LiMg4Pd4GeSb3 (R3m); r²SCAN+rVV10; min. plasma freq. over all directions: 4.84 eV; maximum plasma frequency over all directions: 4.85 eV; plasma frequency ω_p along a: 4.84 eV; plasma energy along the b direction: 4.84 eV; ω_p (E ∥ c): 4.85 eV; v_F (rms): 7.36 10⁵ m/s
FeCoP2 (Pmn2_1); r²SCAN; min. plasma freq. over all directions: 2.41 eV; maximum plasma frequency over all directions: 3.87 eV; plasma frequency ω_p along a: 3.87 eV; plasma energy along the b direction: 2.41 eV; ω_p (E ∥ c): 2.92 eV; v_F (rms): 4.16 10⁵ m/s